DFT results

compound  space group  case  experiment  functional  remark  result
Pr2HgSi2  P4/mbm, tetragonal  (310) surface  -  r2SCAN  -  electron work function 3.39 eV
Ag8Hg8MnSb7Se16  P1, triclinic  -  -  r2SCAN+rVV10  -  shear modulus G 6 GPa; Young's modulus 17 GPa
Cs3IrF7  P4/mbm, tetragonal  (110) surface  -  r2SCAN  -  γ_surf 0.21 J/m2
NbN  Fm-3m  (100) surface  -  r2SCAN+rVV10  -  γ_surf 1.56 J/m2
LaAl4  I4/mmm, tetragonal  (101) surface  -  r2SCAN+rVV10  -  γ_surf 1.15 J/m2
TiTaMo  C2/m, monoclinic  (001) surface  -  r2SCAN  -  γ_surf 2.63 J/m2
Co6Ni5  P-1  -  -  r2SCAN  -  bulk elastic modulus 220 GPa
marcasite-type ruthenium dinitride  -  -  -  r2SCAN  -  magnetization M 0.00 Bohr magnetons per atom
YAl  Pm-3m, cubic  (310) surface  -  r2SCAN  -  electron work function 3.40 eV
double perovskite NiMnSc2O6  -  -  -  r2SCAN+U  -  mean atomic volume 9.9 Å^3/atom
CuGeAsS  Pmn21  (010) surface  -  r2SCAN  on (010), next to S  r2SCAN dissociative adsorption energy of H2 (adjacent fragments) 0.57 eV
CsCl-type TiFe  -  -  density 6.5 g/cm³ (CsCl type)  r2SCAN  -  ρ_calc 6.79 g/cm^3; signed distance to the hull of all other phases (positive above) -49 meV atom⁻¹; E_coh 4.90 eV atom⁻¹; D(EF) 0.19 per eV per atom
rhombohedral bismuth telluride  R-3m, rhombohedral  -  -  r2SCAN+rVV10  -  interlayer sliding barrier 2.91 meV Å⁻²
Ta3Zn3C  Fd-3m  -  -  r2SCAN  -  ρ_calc 12.58 g/cm^3; signed distance to the hull of all other phases (positive above) -26 meV atom⁻¹; E_coh 5.52 eV atom⁻¹; D(EF) 0.32 per eV per atom
pyrite-type ZnSe2  Pa-3  -  -  the study of doping limits (r2SCAN, against HSE06's band edges)  -  n-type doping limit below the conduction band minimum 1.18 eV; EF − EV at the p-type doping limit -0.32 eV; larger of the n-type and p-type doping limits 1.18 eV
Hf2ZrSnN  Cmcm, orthorhombic  -  -  r2SCAN  -  ΔEf -1.05 eV atom⁻¹